Crystal  Symmetry  System  Functional  Remark  Result
zircon (ZrSiO4)  -  substitutional carbon on the oxygen site, 1 in 24  r²SCAN+rVV10  -  substitution energy E_sub 8.90 eV
Na2MnSiSe4  P-4  -  evGW0@r²SCAN  -  calculated width of the largest electronic gap close to E_F 3.474 eV; calculated ε(lowest unoccupied) − ε(highest occupied) 3.474 eV
Al1 Cu1 Ni1 Zr1  P-6m2  -  HSE06  -  electronic density of states near the Fermi level (within about 0.2 eV) 0.497 states/eV per atom
O8 V2 Zn3  R-3m  -  GGA-PBEsol  -  elastic Debye temperature θ_D 475.2 K
Ba4Ca2SnGeTe8  C2/m  -  HSE06  -  V/N 37.1 Å3/atom
ordered SnTe0.125S0.875  Cm  -  r²SCAN+rVV10  -  electron band mass 0.31 m₀
Al5 Ni1 Rh6  Cmmm  substitutional germanium on the aluminum site (site 1 of 3), 1 in 15  r²SCAN  -  electronic density of states near the Fermi level (within about 0.4 eV) 0.346 states/eV per atom; spin polarization near the Fermi level -40.47 %; total magnetization of the cell 4.173 μB; largest atomic spin magnetic moment 1.000 μB
Nb3Te4  P63/m  Cd substituting for Nb, 1 in 18  r²SCAN  -  substitution energy E_sub 1.52 eV
Al4SnGeTe2  I-4  -  MS2  doubtful: it includes the strain energy of another functional's geometry  Al2GeTe–Al2SnTe mixing energy (I-42d endmembers as reference) 6.757 meV per atom
Co2GaGe2  P-3m1  -  r²SCAN+rVV10  -  calculated bandgap 0.00 eV
Br2 H1 K1(100) surface  I4/mcm  14.5 Å film  HISS+SOC  doubtful: it includes the strain energy of another functional's geometry  γ_surf 0.04 J/m^2
Mg1 S4 Sc1 Ti1  Imma  substitutional fluorine on the sulfur site (next to 1 Mg, 1 Sc and 2 Ti), 12.5% F  vdW-DF2  -  electronic density of states near the Fermi level (within about 0.4 eV) 0.452 states/eV per atom; spin polarization near the Fermi level 43.94 %; total magnetization of the cell 2.909 μB; largest atomic spin magnetic moment 1.046 μB
Mg1 O6 W2  Pmn2_1  substitutional strontium on the magnesium site, 1 in 4  HISS  doubtful: the cell isn't fully relaxed  electronic density of states near the Fermi level (within about 0.4 eV) 0.217 states/eV per atom
CdZn4SeTe4  R3m  -  HSE06  -  calculated smallest direct gap 1.250 eV
Nb1 Se2  P6_3/mmc  -  r²SCAN  -  electronic density of states near the Fermi level (within about 0.4 eV) 0.603 states/eV per atom
Ca2 Ni1  Pnma  -  GGA-PBEsol  -  bulk modulus B 26 GPa